Calculated properties

| Formula | Symmetry | Functional | Theoretical least direct gap with spin-orbit coupling [eV] |
|---|---|---|---|
| F8 Ra1 Sc2 | C2/m | r2SCAN | 6.09 |
| Ag2 Br4 Pt1 | Cmce | r2SCAN+rVV10 | 1.67 |
| Ce1 Cl1 O4 Sb1 | C2/m | r2SCAN | 1.58 |
| Bi2TiO5 | Cmc21 | r2SCAN | 2.92 |
| RbSrIrH6 | F-43m | r2SCAN | 3.20 |
| H7 Ir1 Rb2 | C2/c | r2SCAN | 4.18 |
| As2 Ir1 Rh1 Ti2 | Pm | r2SCAN | 1.01 |
| RhPTe | Pca21 | r2SCAN | 1.16 |